First-principles data

Task: estimate the LAK with a full core hole on r²SCAN geometries result for an O atom (neighbours Zn at 2.06 Å (which has 4 O), In at 2.11 Å (6 O), In at 2.23 Å (6 O), In at 2.29 Å (6 O)) in amorphous InGaZnO4 cooled from the melt at 3 K/ps (non-defective cell, melt-quench realization 8, spectrum broadened by 1 eV, photon energies calibrated using the experimental ZnO peak) (remark: not checked against measurements; a learned potential made the glass).
Answer: peak cross-section of the O K-edge absorption (1st of 4 peaks) 1.04 Mb, peak cross-section of the O K-edge absorption (2nd of 4 peaks) 0.68 Mb, peak cross-section of the O K-edge absorption (3rd of 4 peaks) 0.69 Mb and peak cross-section of the O K-edge absorption (4th of 4 peaks) 0.37 Mb